{"formula": "hexagonal La2O3", "sg": "P-3m1", "case": "substitutional carbon impurity at the oxygen site (C_O), overall spin moment 0 μB when the defect charge is +4, 1 μB when it is +3, metastable arrangement when it is +4", "xc": "HSE06 + one-dimensional multiphonon theory", "remark": "one charge is never the lowest (negative U); from an extrapolated curve; other routes probably dominate; such values missed their lab check badly, and real capture can be far faster", "direct nonradiative multiphonon electron capture cross section at T = 300 K, initial charge state +4 [cm²]": 8.6e-19, "direct nonradiative multiphonon electron capture cross section at T = 150 K, initial charge state +4 [cm²]": 1.3e-19, "direct nonradiative multiphonon electron capture cross section at T = 450 K, initial charge state +4 [cm²]": 4.8e-18, "direct multiphonon rate coefficient for electron capture at T = 300 K into the defect with initial charge q = +4 [cm³/s]": 9.9e-12, "apparent activation energy for thermally activated electron capture, from σn(T) near 300 K, capture at charge +4 [eV]": 0.10}
{"formula": "m-HfO2", "case": "titanium–nitrogen defect pair (Ti_Hf–N_i), spin-polarized, total moment 1 μB at charge state 0 and 0 μB at charge state -1", "xc": "r2SCAN + one-dimensional multiphonon theory with HSE06 coupling", "remark": "one charge is never the lowest (negative U); the host also self-traps holes; from an extrapolated curve; other routes probably dominate; depends on where the coupling is taken; such values missed their lab check badly, and real capture can be far faster", "direct NMP hole capture cross section, 300 K, charge state -1 [cm²]": 1.2e-17}
{"formula": "4H-SiC", "sg": "P63mc", "case": "B on Si's site next to Mg on Si's site, on the quasi-cubic site of Si and the quasi-cubic site of Si, net spin 1 μB at charge -2 and 0 μB at charge -3, in a metastable form at charge -3", "xc": "HISS + one-dimensional multiphonon theory with HSE06 coupling", "remark": "the pair isn't bound at some charges; from an extrapolated curve; other routes probably dominate; such values missed their lab check badly, and real capture can be far faster", "direct NMP hole capture cross section, 300 K, charge state -3 [cm²]": 3.8e-23}
{"formula": "tetragonal rutile SnO2", "case": "substitutional calcium impurity at the tin site (Ca_Sn), spin-polarized, total moment 1 μB at charge state -1 and 0 μB at charge state -2", "xc": "DD-r2SCAN + one-dimensional multiphonon theory with HSE06 coupling", "remark": "the carrier changes its orbital on the way; other routes probably dominate; such values missed their lab check badly, and real capture can be far faster", "direct nonradiative multiphonon electron capture cross section at T = 300 K, initial charge state -1 [cm²]": 1.8e-22}
{"formula": "alpha-quartz SiO2", "sg": "P3221", "case": "carbon–vacancy defect pair (C_Si–V_O), overall spin moment 1 μB when the defect charge is +1, 0 μB when it is 0, metastable arrangement when it is +1", "xc": "HSE06 + one-dimensional multiphonon theory", "remark": "one charge is never the lowest (negative U); one vibration describes it poorly; near or past the s-wave limit, so it only shows fast capture; such values missed their lab check badly, and real capture can be far faster", "direct NMP hole capture cross section, 300 K, charge state 0 [cm²]": 2.8e-14, "direct NMP hole capture cross section, 150 K, charge state 0 [cm²]": 4.3e-14, "direct NMP hole capture cross section, 450 K, charge state 0 [cm²]": 2.1e-14, "hole trapping coefficient at 300 K via direct multiphonon emission, trap charge state 0 prior to capture [cm³/s]": 1.6e-07, "Ea(σp) near 300 K, q = 0 before capture [eV]": -0.02}
{"formula": "3C-GaP", "case": "substitutional rhodium impurity at the gallium site (Rh_Ga), spin-polarized, total moment 0 μB at charge state +2 and 1 μB at charge state +1", "xc": "HSE06 + one-dimensional multiphonon theory", "remark": "such values missed their lab check badly, and real capture can be far faster", "direct NMP hole capture cross section, 300 K, charge state +1 [cm²]": 3.2e-16, "direct NMP hole capture cross section, 150 K, charge state +1 [cm²]": 1.1e-16, "direct NMP hole capture cross section, 450 K, charge state +1 [cm²]": 4.7e-16, "hole trapping coefficient at 300 K via direct multiphonon emission, trap charge state +1 prior to capture [cm³/s]": 4.6e-09, "Ea(σp) near 300 K, q = +1 before capture [eV]": 0.03}
{"formula": "HfZrO4", "sg": "Pc", "case": "lanthanum–vacancy defect pair (La_Zr–V_O), O site, CN = 1 Hf + 2 Zr, ⟨d⟩ = 2.11 Å, M = 1 μB (q = 0) and 0 μB (q = -1)", "xc": "DD-r2SCAN + one-dimensional multiphonon theory with HSE06 coupling", "remark": "such values missed their lab check badly, and real capture can be far faster", "direct nonradiative multiphonon electron capture cross section at T = 300 K, initial charge state 0 [cm²]": 4.2e-16}
{"formula": "beta-Si3N4", "case": "aluminum–silicon defect pair (Al_Si–Si_N), 3-fold Si-coordinated N site, mean distance 1.73 Å, total magnetic moment 1 μB for q = +1 and 0 μB for q = 0", "xc": "r2SCAN + one-dimensional multiphonon theory with HSE06 coupling", "remark": "one charge is never the lowest (negative U); the pair isn't bound at some charges; such values missed their lab check badly, and real capture can be far faster", "direct NMP hole capture cross section, 300 K, charge state 0 [cm²]": 4e-17}
{"formula": "Si-I", "case": "nitrogen–carbon defect pair (N_Si–C_i), spin-polarized, total moment 1 μB at charge state 0 and 0 μB at charge state -1", "xc": "DD-r2SCAN + one-dimensional multiphonon theory with HSE06 coupling", "remark": "such values missed their lab check badly, and real capture can be far faster", "direct nonradiative multiphonon electron capture cross section at T = 300 K, initial charge state 0 [cm²]": 3.6e-14}
{"formula": "α-Al2O3", "case": "fluorine–hydrogen defect pair (F_O–H_i), overall spin moment 0 μB when the defect charge is +2, 1 μB when it is +1, metastable arrangement when it is +2", "xc": "r2SCAN + one-dimensional multiphonon theory with HSE06 coupling", "remark": "one charge is never the lowest (negative U); the pair isn't bound at some charges; one vibration describes it poorly; such values missed their lab check badly, and real capture can be far faster", "direct NMP hole capture cross section, 300 K, charge state +1 [cm²]": 1.1e-20}
{"formula": "monoclinic InGaZnO4", "sg": "P2/m", "case": "vacancy–hydrogen defect pair (V_In–H_i), cation-ordered structure, In site coordinated by 6 O, average distance 2.19 Å, total magnetic moment 1 μB for q = -1 and 0 μB for q = -2", "xc": "DD-r2SCAN + one-dimensional multiphonon theory with HSE06 coupling", "remark": "such values missed their lab check badly, and real capture can be far faster", "direct nonradiative multiphonon electron capture cross section at T = 300 K, initial charge state -1 [cm²]": 5.1e-19}
{"formula": "wurtzite GaN", "sg": "P63mc", "case": "interstitial F next to interstitial H, net spin 1 μB at charge +1 and 0 μB at charge 0, in a metastable form at charge 0", "xc": "DD-r2SCAN + one-dimensional multiphonon theory with HSE06 coupling", "remark": "the same atoms are lower as another defect; other routes probably dominate; such values missed their lab check badly, and real capture can be far faster", "direct nonradiative multiphonon electron capture cross section at T = 300 K, initial charge state +1 [cm²]": 1.4e-19}
{"formula": "bixbyite Y2O3", "case": "substitutional nickel impurity at the yttrium site (Ni_Y), yttrium site having 6 oxygen neighbours, mean distance 2.28 Å, excess of spin-up over spin-down worth 2 μB at charge -1 and 1 μB at charge -2, charge -2 relaxed to a metastable form", "xc": "r2SCAN + one-dimensional multiphonon theory with HSE06 coupling", "remark": "a real capture probably passes through an excited state; one vibration describes it poorly; from an extrapolated curve; other routes probably dominate; such values missed their lab check badly, and real capture can be far faster", "direct nonradiative multiphonon electron capture cross section at T = 300 K, initial charge state -1 [cm²]": 3.8e-24}
{"formula": "beta-Ga2O3", "case": "nitrogen–vacancy defect pair (N_O–V_Ga), Ga site with 4 O neighbours at a mean 1.84 Å and O site with 3 Ga neighbours at a mean 1.87 Å, magnetic moment 1 μ_B at q = -1 and 0 μ_B at q = -2, metastable configuration at q = -2", "xc": "HSE06 + one-dimensional multiphonon theory", "remark": "one charge is never the lowest (negative U); such values missed their lab check badly, and real capture can be far faster", "direct nonradiative multiphonon electron capture cross section at T = 300 K, initial charge state -1 [cm²]": 7.7e-22, "direct nonradiative multiphonon electron capture cross section at T = 450 K, initial charge state -1 [cm²]": 3.1e-20, "direct multiphonon rate coefficient for electron capture at T = 300 K into the defect with initial charge q = -1 [cm³/s]": 1.7e-14, "apparent activation energy for thermally activated electron capture, from σn(T) near 300 K, capture at charge -1 [eV]": 0.28}
{"formula": "cubic Sc2O3", "sg": "Ia-3", "case": "substitutional nitrogen impurity at the oxygen site (N_O), spin-polarized, total moment 1 μB at charge state 0 and 0 μB at charge state -1", "xc": "HSE06 + one-dimensional multiphonon theory", "remark": "from an extrapolated curve; other routes probably dominate; such values missed their lab check badly, and real capture can be far faster", "direct NMP hole capture cross section, 300 K, charge state -1 [cm²]": 1.7e-16, "direct NMP hole capture cross section, 150 K, charge state -1 [cm²]": 1.8e-16, "direct NMP hole capture cross section, 450 K, charge state -1 [cm²]": 2.5e-16, "hole trapping coefficient at 300 K via direct multiphonon emission, trap charge state -1 prior to capture [cm³/s]": 7.4e-10, "Ea(σp) near 300 K, q = -1 before capture [eV]": 0.02}
{"formula": "rutile TiO2", "sg": "P42/mnm", "case": "Mg on Ti's site, net spin 1 μB at charge -1 and 0 μB at charge -2", "xc": "HSE06 + one-dimensional multiphonon theory", "remark": "one charge is never the lowest (negative U); depends on the cell's size; other routes probably dominate; such values missed their lab check badly, and real capture can be far faster", "direct nonradiative multiphonon electron capture cross section at T = 300 K, initial charge state -1 [cm²]": 1.6e-23, "direct nonradiative multiphonon electron capture cross section at T = 150 K, initial charge state -1 [cm²]": 1.6e-24, "direct nonradiative multiphonon electron capture cross section at T = 450 K, initial charge state -1 [cm²]": 1.2e-22, "direct multiphonon rate coefficient for electron capture at T = 300 K into the defect with initial charge q = -1 [cm³/s]": 1.9e-16, "apparent activation energy for thermally activated electron capture, from σn(T) near 300 K, capture at charge -1 [eV]": 0.12}
{"formula": "rock-salt MgO", "case": "substitutional platinum impurity at the magnesium site (Pt_Mg), spin-polarized, total moment 2 μB at charge state 0 and 1 μB at charge state -1", "xc": "DD-r2SCAN + one-dimensional multiphonon theory with HSE06 coupling", "remark": "from an extrapolated curve; such values missed their lab check badly, and real capture can be far faster", "direct nonradiative multiphonon electron capture cross section at T = 300 K, initial charge state 0 [cm²]": 4.7e-16}
{"formula": "tetragonal SrTiO3", "sg": "I4/mcm", "case": "substitutional cobalt impurity at the titanium site (Co_Ti), overall spin moment 3 μB when the defect charge is 0, 4 μB when it is -1, metastable arrangement when it is 0", "xc": "HISS + one-dimensional multiphonon theory with HSE06 coupling", "remark": "depends on the cell's size; may include a distortion of the host itself; from an extrapolated curve; other routes probably dominate; such values missed their lab check badly, and real capture can be far faster", "direct NMP hole capture cross section, 300 K, charge state -1 [cm²]": 1.1e-16}
{"formula": "cubic In2O3", "case": "substitutional selenium impurity at the oxygen site (Se_O), spin-polarized, total moment 0 μB at charge state +2 and 1 μB at charge state +1", "xc": "HISS + one-dimensional multiphonon theory with HSE06 coupling", "remark": "one charge is never the lowest (negative U); from an extrapolated curve; other routes probably dominate; such values missed their lab check badly, and real capture can be far faster", "direct nonradiative multiphonon electron capture cross section at T = 300 K, initial charge state +2 [cm²]": 6.5e-18}